[DFT-r2SCAN] ScTiSnN [#186]: maximum ρλ over the transport axes = 33.1 ×10⁻¹⁶ Ω m²
[DFT-r2SCAN] TbAu3Al7 [R-3c]: shear modulus of elasticity = 70.5 GPa, tensile modulus = 175 GPa, Poisson's ratio = 0.24, crystallographic density Dx = 7.94 g/cc, K = 113 GPa, AU = 0.22
[DFT-r2SCAN] Ba2MgB6O12 [R-3]: average atomic basin volume of barium from Bader analysis = 23.6 Å^3, average atomic basin volume of magnesium from Bader analysis = 4.8 Å^3, average atomic basin volume of boron from Bader analysis = 1.5 Å^3, average atomic basin volume of oxygen from Bader analysis = 14.9 Å^3
[DFT-r2SCAN] CoAlSi [#11]: E_form = -0.36 eV atom⁻¹
[DFT-r2SCAN] BiAuO3 [Cmcm]: convex hull distance ΔE_hull = 111 meV per atom, atomization energy per atom = 3.49 eV atom⁻¹, crystallographic density Dx = 9.97 g/cc, ΔEf with SOC = -0.569 eV atom⁻¹
[DFT-r2SCAN] Mg5Zr4 [#139]: shear modulus of elasticity = 35.2 GPa, tensile modulus = 88.6 GPa, Poisson's ratio = 0.26, crystallographic density Dx = 3.94 g/cc, K = 61.0 GPa, AU = 2.2
[r2SCAN+U] Li4AgCrCl8 [#65]: convex hull distance ΔE_hull = 15 meV per atom, crystallographic density Dx = 2.82 g/cc
[r2SCAN+U] Ba4Ta3VO12 [#229] (remark: metallic, and in good metals electrons carry most of the heat): Pugh's ratio B/G = 1.64, P-wave velocity VP = 6.04 km/s, S-wave velocity VS = 3.51 km/s, mean sound velocity vm = 3.89 km/s, Debye temp. = 484 K, κ_min = 1.3 W/(m·K)
[DFT-r2SCAN] Hf3Zr3CuSb2 [P-62m]: shortest Hf–Cu distance = 2.62 angstrom, shortest Hf–Sb distance = 2.98 angstrom, shortest Zr–Sb distance = 2.99 angstrom
[DFT-r2SCAN] PdAg2Zn5 [I4/mmm]: stiffness coefficient c11 = 156 GPa, stiffness coefficient c12 = 84.4 GPa, stiffness coefficient c13 = 114 GPa, stiffness coefficient c33 = 123 GPa, stiffness coefficient c44 = 66.9 GPa, stiffness coefficient c66 = 43.0 GPa
[r2SCAN+U] NaLi2CeCl6 [#146]: μ0M = 0.049 T
[r2SCAN+rVV10] ZnN4H8Te [P21]: convex hull distance ΔE_hull = 157 meV per atom, atomization energy per atom = 3.21 eV atom⁻¹, crystallographic density Dx = 2.95 g/cc, ΔEf with SOC = -0.200 eV atom⁻¹
[r2SCAN shifted to the HSE06 gap] CaTiN2 [R-3m]: refractive index in the long-wavelength limit = 3.09, ε∞ = 9.56, n(589 nm) = 4.10, long-wavelength Δn = 0.292, Δn(589 nm) = 0.177, photon energy at which the direct absorption coefficient reaches 1 μm⁻¹ = 2.06 eV
[DFT-r2SCAN] Ti3C2 [Fddd]: computed electronic band gap = 0.00 eV
[DFT-r2SCAN] LaNiIr [#187]: E_form = -0.54 eV atom⁻¹
[DFT-r2SCAN] La3Pt8Sn [#160]: shortest Pt–Pt distance = 2.72 angstrom, shortest Pt–Sn distance = 2.81 angstrom, shortest La–Pt distance = 3.05 angstrom
[r2SCAN+rVV10] Cu2ZrTe3 [#12]: Cu-3d N(EF) per eV per Cu atom = 0.005, Zr-4d N(EF) per eV per Zr atom = 0.089, Te-5s N(EF) per eV per Te atom = 0.001, Te-5p N(EF) per eV per Te atom = 0.011
[r2SCAN+rVV10] CsTbZnSe3 [#63]: average atomic basin volume of cesium from Bader analysis = 37.4 Å^3, average atomic basin volume of terbium from Bader analysis = 16.6 Å^3, average atomic basin volume of zinc from Bader analysis = 14.3 Å^3, average atomic basin volume of selenium from Bader analysis = 36.6 Å^3
[r2SCAN+rVV10] La6As2Se3S [#12]: real part of the relative permittivity at 633 nm = 2.7, absorptive part ε2 of the complex permittivity for 633 nm light = 1.5
[r2SCAN+U] TlCeMo2O8 [#164]: 6s-projected electron count per Tl site in the occupied bands = 1.9, normalized first moment of the occupied Tl 6s projected density of states about the VBM = -4.82 eV, 6p-projected electron count per Tl site in the occupied bands = 0.4, normalized first moment of the occupied Tl 6p projected density of states about the VBM = -5.18 eV, 5d-projected electron count per Ce site in the occupied bands = 1.0, normalized first moment of the occupied Ce 5d projected density of states about the VBM = -5.54 eV
[DFT-r2SCAN] Zr6InSn [#187]: compression modulus = 103 GPa
[DFT-r2SCAN] CaLaSn6 [#123]: average QTAIM charge of Ca = 1.33 e, average QTAIM charge of La = 1.34 e, average QTAIM charge of Sn = -0.45 e
[r2SCAN+rVV10] C13H15N5O2S [#2]: conduction-band density-of-states effective mass = 7.2 mₑ, effective density of states in the conduction band at room temperature = 4.8e+20 per cm³, energy separation to the next conduction band = 0.06 eV, hole effective mass = 13 mₑ, valence-band density-of-states effective mass = 11 mₑ, effective density of states in the valence band at room temperature = 8.5e+20 per cm³
[DFT-r2SCAN] Ag9Zn2Al [#123]: real part of the relative permittivity at 633 nm = -14, absorptive part ε2 of the complex permittivity for 633 nm light = 6.7